| formula | space group | theory | remark | CsRb2BiF6–CsK2BiF6 mixing energy (R3 endmembers as reference) [meV atom⁻¹] |
|---|---|---|---|---|
| rhombohedral CsKRbBiF6 | R3, rhombohedral | GGA-PBEsol | doubtful: the cell and its end members may not have kept one structure | -5.190 |